Simulation summary

gaseous CoF(OH), name: fluoro(hydroxo)cobalt / ωB97M-V//ωB97X-D3(BJ) (remark: not a one-electron transition, so may not be a spectrum's first strong band) / positive-ion energy change on relaxing from the neutral's geometry -0.33 eV
gaseous [CuCl]2, name: copper monochloride dimer / ωB97M-V//ωB97X-D3(BJ) / positive-ion energy change on relaxing from the neutral's geometry -0.31 eV / energy of the relaxed, rearranged anion relative to the anion at the neutral geometry -1.09 eV
gaseous ScF, name: scandium monofluoride / ωB97M-V//ωB97X-D3(BJ) (remark: spin-contaminated; not a one-electron transition, so may not be a spectrum's first strong band) / positive-ion energy change on relaxing from the neutral's geometry -0.01 eV
gaseous Zn(CH2SiMe3)Cl, name: chloro(trimethylsilylmethyl)zinc / ωB97M-V//ωB97X-D3(BJ) / positive-ion energy change on relaxing from the neutral's geometry -0.69 eV
gaseous ZrH3Cl, name: chlorotrihydridozirconium / ωB97M-V//ωB97X-D3(BJ) / cation energy change on optimisation from the neutral molecule's geometry (cation isomerises) -2.93 eV / energy change on structural relaxation of the anion after vertical electron attachment -0.26 eV
gaseous SiCl3(StBu), name: (tert-butanethiolato)trichlorosilane / ωB97M-V//ωB97X-D3(BJ) / positive-ion energy change on relaxing from the neutral's geometry -0.39 eV
gaseous TeOCl2, name: dichlorooxotellurium / ωB97M-V//ωB97X-D3(BJ) / positive-ion energy change on relaxing from the neutral's geometry -0.36 eV / energy change on structural relaxation of the anion after vertical electron attachment -1.86 eV
gaseous GaCl2(NH3), name: amminedichlorogallium / ωB97M-V//ωB97X-D3(BJ) / positive-ion energy change on relaxing from the neutral's geometry -1.38 eV / negative of the anion's reorganization energy from the neutral geometry (anion fragments into a loose complex) -0.98 eV
gaseous MoFCl3, name: trichlorofluoromolybdenum / ωB97M-V//ωB97X-D3(BJ) / positive-ion energy change on relaxing from the neutral's geometry -0.27 eV / energy change on structural relaxation of the anion after vertical electron attachment -0.88 eV
gaseous GaMe2(OH), name: hydroxodimethylgallium / ωB97M-V//ωB97X-D3(BJ) / positive-ion energy change on relaxing from the neutral's geometry -0.79 eV
gaseous SnCl4(PMe3), name: tetrachloro(trimethylphosphine)tin / ωB97M-V//ωB97X-D3(BJ) / adiabatic minus vertical energy of the cation (relaxed cation is a loose complex of fragments) -1.35 eV / energy change on structural relaxation of the anion after vertical electron attachment -1.22 eV
gaseous Ni(MeCp)(allyl), name: (allyl)(methylcyclopentadienyl)nickel / ωB97M-V//ωB97X-D3(BJ) / cation energy change on optimisation from the neutral molecule's geometry (cation isomerises) -0.31 eV
gaseous NiF(acac), name: (acetylacetonato)fluoronickel / ωB97M-V//ωB97X-D3(BJ) (remark: a ground state's spin is unsure; spin-contaminated) / positive-ion energy change on relaxing from the neutral's geometry -0.38 eV
gaseous TaCl(OH), name: chloro(hydroxo)tantalum / ωB97M-V//ωB97X-D3(BJ) (remark: a ground state's spin is unsure) / positive-ion energy change on relaxing from the neutral's geometry -0.41 eV / energy change on structural relaxation of the anion after vertical electron attachment -0.01 eV
gaseous Ru(allyl)(CO), name: (allyl)(carbonyl)ruthenium / ωB97M-V//ωB97X-D3(BJ) / positive-ion energy change on relaxing from the neutral's geometry -0.65 eV
gaseous PhOMe, name: anisole / ωB97M-V//ωB97X-D3(BJ) / positive-ion energy change on relaxing from the neutral's geometry -0.23 eV